compound	symmetry	theory	result
RbNdTa2O7	P4/mmm	r2SCAN meta-GGA	me* (DOS) 1.2 m₀; effective DOS Nc (T = 300 K) 3.3e+19 per cm³; splitting between the lowest and second-lowest conduction bands 0.17 eV; effective mass (holes) 2.8 m₀; density-of-states mass md* for holes 5.6 m₀; valence band effective density of states Nv at 300 K 3.3e+20 per cm³
Sr2Pb2HoCu3O8	P21/c	r2SCAN meta-GGA	me* (DOS) 1.5 m₀; effective DOS Nc (T = 300 K) 4.6e+19 per cm³; E(next same-spin CB) − E(lowest CB) 0.00 eV; effective mass (holes) 0.61 m₀; density-of-states mass md* for holes 2.2 m₀; valence band effective density of states Nv at 300 K 8.3e+19 per cm³
Ta2NiRuSn2	I-42d	r2SCAN meta-GGA	me* (DOS) 1.2 m₀; effective DOS Nc (T = 300 K) 3.1e+19 per cm³; splitting between the lowest and second-lowest conduction bands 0.00 eV; effective mass (holes) 0.64 m₀; density-of-states mass md* for holes 0.59 m₀; valence band effective density of states Nv at 300 K 1.1e+19 per cm³
K2ThGeTe4	P2/m	r2SCAN+rVV10	me* (DOS) 1.5 m₀; effective DOS Nc (T = 300 K) 4.5e+19 per cm³; splitting between the lowest and second-lowest conduction bands 0.50 eV; effective mass (holes) 1.3 m₀; density-of-states mass md* for holes 4.8 m₀; valence band effective density of states Nv at 300 K 2.6e+20 per cm³